DFT results

L10 MnPd [P4/mmm] (-2.25% uniaxial strain along [110]) was studied in PBEsol, where its density of states within about 0.4 eV of the Fermi level equals 0.567 states/eV per atom, its highest zone-centre vibration of the computed cell equals 229.2 cm⁻¹, its largest spin moment on one atom equals 3.825 μB, its energy relative to the unstrained cell equals 3.934 meV/atom and its uniaxial stress, positive in tension equals -3.634 GPa. Experiment gives unstrained MnPd (CuAuI type, P4/mmm) an ordered moment of 4.4 μB (for Mn, 298 K, neutron diffraction).

Within PBEsol, LiAg4F5 [I4/m] is found to have a volume of 12.4 Å³/atom.

V4ZnSnC2 [P-6m2] was studied in r2SCAN, where its formation energy equals -0.41 eV/atom.

Within PBEsol, Ni4GaAl3 [P4/mmm] is found to have an elastic constant C33 of 220.3 GPa, an elastic constant C44 of 117.2 GPa, a Poisson's ratio (Hill average) of 0.321, a longitudinal speed of sound in a polycrystal of 6.288 km/s, a transverse speed of sound in a polycrystal of 3.228 km/s and an elastic Debye temperature of 473.4 K.